Formula  Symmetry  Case  Functional  Remark  E_surf [J/m^2]
Ti2MoFe6  I41/amd  (112) surface  r2SCAN  -  2.68
chalcopyrite ZnGeSb₂  -  (1 1 1)-oriented surface  r2SCAN+rVV10  may be polar  0.76
BaCu₂Ni₂F₁₂  Pn3̄, No. 201  (1 0 0)-oriented surface  r2SCAN+U  -  0.53
γ-CuI  F-43m  (331) surface  r2SCAN  -  0.19
NaCdBi  Pnma  (112) surface  r2SCAN  -  0.35
ordered InSb₀.₁₂₅As₀.₈₇₅  F4̄3m, No. 216  (1 1 0)-oriented surface  r2SCAN+rVV10  -  0.66
Ti₄BN₂  Cmcm, No. 63  (1 3 0)-oriented surface  r2SCAN  -  2.10
Ca₁₀Cr₆BO₂₆  P1̄, No. 2  (1 0 0)-oriented surface  r2SCAN  perhaps lowered by a distortion  0.75
Si2B11P  Cm  (100) surface  r2SCAN  may be polar  2.94
NiMnAl₂O₆  R3, No. 146  (0001)-oriented surface  r2SCAN  -  1.77
Hf₅MnSb₂  I4/mcm, No. 140  (1 1 0)-oriented surface  r2SCAN  -  1.32
V₃CoNi₂Si₃  P2₁/c, No. 14  (1 1 0)-oriented surface  r2SCAN  -  2.50